[r²SCAN+rVV10 with HSE06 band edges] Fm-3m PbS(100) on P4/nmm BaZrN2(001): valence band offset E_v(film) − E_v(substrate) = 0.97 eV